Computed values

According to r2SCAN, Zr₄CN₃ (R3̄m) has a formation energy from the elements of -1.7 eV atom⁻¹. According to r2SCAN+rVV10, KAuI4 (P21/c) has a calculated density of 5.34 g/cm³, an energy relative to the most stable decomposition products of -8 meV per atom and a cohesive energy (E_coh) of 2.37 eV atom⁻¹.